DFT results

compound  case  functional  remark  migration energy for exchange with a neighbouring Ni vacancy [eV]
Sn_Ni in a-Ni$_{50}$Zr$_{50}$  mean value over the sites sampled  RPBE on r2SCAN geometries  not checked against measurements; a learned potential made the glass; only 2 sites gave a value; sites were chosen for an easy hop of the host's atom  0.31